DFT results

- Ba2YInSe5 (space group Cmc21), at 600 K: r2SCAN+rVV10 upper cut-off frequency enclosing 50% of the integrated spectral thermal conductivity κ(ω) for 100 nm grains 42 cm-1, upper cut-off frequency enclosing 90% of the integrated spectral thermal conductivity κ(ω) for 100 nm grains 98 cm-1
- cadmium metagermanate perovskite, at 300 K: r2SCAN upper cut-off frequency enclosing 50% of the integrated spectral thermal conductivity κ(ω) for 100 nm grains 85 cm-1, upper cut-off frequency enclosing 90% of the integrated spectral thermal conductivity κ(ω) for 100 nm grains 304 cm-1
- trigonal AmLi₃Sb₂ (space group P-3m1, #164), at 300 K: r2SCAN upper cut-off frequency enclosing 50% of the integrated spectral thermal conductivity κ(ω) for 100 nm grains 46 cm-1, upper cut-off frequency enclosing 90% of the integrated spectral thermal conductivity κ(ω) for 100 nm grains 78 cm-1
- CaMnSe2 (space group R-3m), at 600 K: r2SCAN upper cut-off frequency enclosing 50% of the integrated spectral thermal conductivity κ(ω) for 100 nm grains 80 cm-1, upper cut-off frequency enclosing 90% of the integrated spectral thermal conductivity κ(ω) for 100 nm grains 152 cm-1
- monoclinic Sr₄Te₃Se (space group P2/c, #13), at 300 K: r2SCAN+rVV10 upper cut-off frequency enclosing 50% of the integrated spectral thermal conductivity κ(ω) for 100 nm grains 57 cm-1, upper cut-off frequency enclosing 90% of the integrated spectral thermal conductivity κ(ω) for 100 nm grains 97 cm-1
- Sr2MnHfS5 (space group Cmc21), at 600 K: r2SCAN upper cut-off frequency enclosing 50% of the integrated spectral thermal conductivity κ(ω) for 100 nm grains 46 cm-1, upper cut-off frequency enclosing 90% of the integrated spectral thermal conductivity κ(ω) for 100 nm grains 145 cm-1
- Rb2Ti6O13 (space group C2/m), at 600 K: r2SCAN upper cut-off frequency enclosing 50% of the integrated spectral thermal conductivity κ(ω) for 100 nm grains 92 cm-1, upper cut-off frequency enclosing 90% of the integrated spectral thermal conductivity κ(ω) for 100 nm grains 367 cm-1
- tetragonal CoCaN (space group P4₂/mmc, #131), at 300 K: r2SCAN upper cut-off frequency enclosing 50% of the integrated spectral thermal conductivity κ(ω) for 100 nm grains 157 cm-1, upper cut-off frequency enclosing 90% of the integrated spectral thermal conductivity κ(ω) for 100 nm grains 321 cm-1
- trigonal TiZr₂Ba₃O₉ (space group P-3m1, #164), at 300 K: r2SCAN upper cut-off frequency enclosing 50% of the integrated spectral thermal conductivity κ(ω) for 100 nm grains 150 cm-1, upper cut-off frequency enclosing 90% of the integrated spectral thermal conductivity κ(ω) for 100 nm grains 281 cm-1
- rhombohedral Ba₂AlTaO₆ (barium aluminum tantalate) (space group R-3m, #166), at 600 K: r2SCAN upper cut-off frequency enclosing 50% of the integrated spectral thermal conductivity κ(ω) for 100 nm grains 65 cm-1, upper cut-off frequency enclosing 90% of the integrated spectral thermal conductivity κ(ω) for 100 nm grains 312 cm-1
- hexagonal CuLa₃GeS₇ (space group P6₃, #173), at 300 K: r2SCAN upper cut-off frequency enclosing 50% of the integrated spectral thermal conductivity κ(ω) for 100 nm grains 44 cm-1, upper cut-off frequency enclosing 90% of the integrated spectral thermal conductivity κ(ω) for 100 nm grains 103 cm-1
- monoclinic Mg₂Si₂AsP₃ (space group C2, #5), at 600 K: r2SCAN upper cut-off frequency enclosing 50% of the integrated spectral thermal conductivity κ(ω) for 100 nm grains 82 cm-1, upper cut-off frequency enclosing 90% of the integrated spectral thermal conductivity κ(ω) for 100 nm grains 206 cm-1
- Ta2NiRuSn2 (space group I-42d), at 600 K: r2SCAN upper cut-off frequency enclosing 50% of the integrated spectral thermal conductivity κ(ω) for 100 nm grains 71 cm-1, upper cut-off frequency enclosing 90% of the integrated spectral thermal conductivity κ(ω) for 100 nm grains 149 cm-1
- rhombohedral Al₂BaSb₂O₇ (space group R32, #155), at 600 K: r2SCAN upper cut-off frequency enclosing 50% of the integrated spectral thermal conductivity κ(ω) for 100 nm grains 49 cm-1, upper cut-off frequency enclosing 90% of the integrated spectral thermal conductivity κ(ω) for 100 nm grains 229 cm-1
- rhombohedral EuRbO₂ (space group R-3m, #166), at 300 K: r2SCAN upper cut-off frequency enclosing 50% of the integrated spectral thermal conductivity κ(ω) for 100 nm grains 86 cm-1, upper cut-off frequency enclosing 90% of the integrated spectral thermal conductivity κ(ω) for 100 nm grains 167 cm-1
- BaGa2Te4 (space group Cccm), at 300 K: r2SCAN+rVV10 upper cut-off frequency enclosing 50% of the integrated spectral thermal conductivity κ(ω) for 100 nm grains 37 cm-1, upper cut-off frequency enclosing 90% of the integrated spectral thermal conductivity κ(ω) for 100 nm grains 98 cm-1